We ran PBEsol on HfBa2Se4 in I4/mmm, tetragonal and found that its m_h* (harmonic average over directions) is 0.700 m₀, its Voigt–Reuss–Hill shear modulus is 25.65 GPa, its Young's modulus (Voigt–Reuss–Hill average) is 66.39 GPa, its C11 is 113.7 GPa and its C12 is 21.84 GPa.
When Li5GaO4 in P2/m is calculated with r2SCAN (remark: doubtful), the m_h* (harmonic average over directions) is 1.527 m₀.
We ran HISS on InSnRbBr6 in P312, trigonal (remark: doubtful) and found that its m_h* (harmonic average over directions) is 6.740 m₀.
We ran PBEsol+D3 on BiSrNa in F-43m, cubic (remark: doubtful) and found that its m_h* (harmonic average over directions) is 2.933 m₀.
When HgMgS2 in I-42d, tetragonal is calculated with mTASK, the m_h* (harmonic average over directions) is 0.840 m₀.
When K3CsH4O4 in P1, triclinic is calculated with r²SCAN+D3(BJ) (remark: doubtful), the m_h* (harmonic average over directions) is 2.896 m₀.
We ran r²SCAN+D4 on CsRb3As4H4 in P1 and found that its m_h* (harmonic average over directions) is 0.535 m₀ and its CsAsH–RbAsH mixing energy (C2/m endmembers as reference) is 4.383 meV/atom.
When LiRbSe in P-6m2, hexagonal is calculated with WC (remark: doubtful), the m_h* (harmonic average over directions) is 0.993 m₀.
We ran PBEsol on AlYO3 in Pmc21, orthorhombic (remark: doubtful) and found that its m_h* (harmonic average over directions) is 0.946 m₀.
When K3AuI2 in I4/mmm is calculated with r²SCAN-L, the m_h* (harmonic average over directions) is 6.597 m₀.
We ran MGGAC on Zn2Hg2BeS5 in R3m, rhombohedral and found that its m_h* (harmonic average over directions) is 0.551 m₀.
When AuBa2As in R-3m, rhombohedral is calculated with HSE06 (remark: doubtful), the m_h* (harmonic average over directions) is 1.317 m₀.
When β-Co2As2O7 in C2/m, monoclinic is calculated with PBEsol+U+SOC (remark: doubtful), the m_h* (harmonic average over directions) is 3.022 m₀.
When BiSrBaI in R3m, rhombohedral is calculated with r2SCAN, the m_h* (harmonic average over directions) is 0.544 m₀.
When Sc2OS2 in Cmc21 is calculated with rVV10, the m_h* (harmonic average over directions) is 0.817 m₀, the Voigt–Reuss–Hill shear modulus is 43.70 GPa, the Young's modulus (Voigt–Reuss–Hill average) is 114.6 GPa, the Poisson's ratio (Hill) is 0.312 and the longitudinal wave velocity of the polycrystalline aggregate is 6.876 km s⁻¹.
We ran PBEsol+D3 on Na2SiGeH6 in Pm, monoclinic and found that its m_h* (harmonic average over directions) is 0.756 m₀.
We ran r2SCAN on FeBaAsO6 in P312, trigonal (remark: not the ground state) and found that its m_h* (harmonic average over directions) is 3.152 m₀ and its highest spin moment of any atom is 2.429 Bohr magnetons.
We ran PBEsol on Mg2CsKAs2 in P4mm, tetragonal and found that its m_h* (harmonic average over directions) is 0.585 m₀, its Voigt–Reuss–Hill shear modulus is 14.98 GPa, its Young's modulus (Voigt–Reuss–Hill average) is 36.57 GPa, its C11 is 62.66 GPa and its C12 is 7.16 GPa.
We ran r2SCAN on NbLi3O4 in Imm2, orthorhombic (remark: doubtful) and found that its m_h* (harmonic average over directions) is 3.213 m₀.
We ran MS-B86bl on BiInNa2IBr5 in P1, triclinic and found that its m_h* (harmonic average over directions) is 0.581 m₀.
When AlLiS2 in I-42d, tetragonal is calculated with PBEsol, the m_h* (harmonic average over directions) is 0.702 m₀, the Voigt–Reuss–Hill shear modulus is 21.30 GPa, the Young's modulus (Voigt–Reuss–Hill average) is 55.63 GPa, the C11 is 67.76 GPa and the C12 is 31.00 GPa.
When B5P2AsBi2 in C2, monoclinic is calculated with PBEsol, the m_h* (harmonic average over directions) is 0.306 m₀, the Voigt–Reuss–Hill shear modulus is 107.5 GPa, the Young's modulus (Voigt–Reuss–Hill average) is 250.6 GPa, the highest Γ-point phonon frequency of the simulation cell is 734.5 cm⁻¹, the Poisson's ratio (Hill) is 0.165 and the longitudinal wave velocity of the polycrystalline aggregate is 6.278 km s⁻¹.
When Zn3PbSTe3 in R3m, rhombohedral is calculated with HLE17, the m_h* (harmonic average over directions) is 0.414 m₀.
When RbKTl2Br2Cl2 in P2/m is calculated with r2SCAN (remark: doubtful), the m_h* (harmonic average over directions) is 1.263 m₀.
We ran r2SCAN on Hf2SrBa3Se8 in C2, monoclinic (remark: doubtful) and found that its m_h* (harmonic average over directions) is 1.612 m₀.
When Ag3NaBr3I in P4/mmm, tetragonal is calculated with r2SCAN, the m_h* (harmonic average over directions) is 0.464 m₀ and the highest Γ-point phonon frequency of the simulation cell is 196.7 cm⁻¹.
When Mg4SrBaAs4 in C2/m, monoclinic is calculated with r2SCAN, the m_h* (harmonic average over directions) is 0.324 m₀, the Voigt–Reuss–Hill shear modulus is 38.12 GPa, the Young's modulus (Voigt–Reuss–Hill average) is 91.60 GPa, the highest Γ-point phonon frequency of the simulation cell is 312.4 cm⁻¹, the BaMg2As2–SrMg2As2 mixing energy (P-3m1 endmembers as reference) is 6.070 meV/atom and the Poisson's ratio (Hill) is 0.201.
We ran PBEsol on Zn7CdS5Se3 in P3m1, trigonal and found that its m_h* (harmonic average over directions) is 0.435 m₀, its Voigt–Reuss–Hill shear modulus is 29.03 GPa, its Young's modulus (Voigt–Reuss–Hill average) is 76.50 GPa, its C11 is 109.9 GPa and its C12 is 52.47 GPa.
We ran PBEsol on CsAgTe in P-6m2 and found that its m_h* (harmonic average over directions) is 0.234 m₀, its Voigt–Reuss–Hill shear modulus is 14.76 GPa, its Young's modulus (Voigt–Reuss–Hill average) is 37.45 GPa, its C11 is 65.36 GPa and its C12 is 30.74 GPa.
We ran PBEsol on Na3YP2O8 in C2/m (remark: doubtful) and found that its m_h* (harmonic average over directions) is 3.659 m₀.
When RbNa2TeH in P4/mmm is calculated with mBJ, the m_h* (harmonic average over directions) is 0.913 m₀.
When CaInSCl in R3m is calculated with LDA, the m_h* (harmonic average over directions) is 0.593 m₀.